With DFT (r2SCAN), we obtain for lithium azide (11-20) [R-3m] (9.7 Å thick) a valence band maximum below the vacuum level of 6.2 eV.
With hybrid DFT (HSE06), we obtain for Cs2TlSb (010) [P2_1/m] (7.1 Å thick) a valence band maximum below the vacuum level of 2.4 eV.
With DFT-PBEsol, we obtain for CuCdAlS3 (010) [Cm] (5.7 Å thick) a valence band maximum below the vacuum level of 5.3 eV.
With DFT (r2SCAN), we obtain for KNaC2 (010) [Pnma] (8.2 Å thick) a valence band maximum below the vacuum level of 4.9 eV.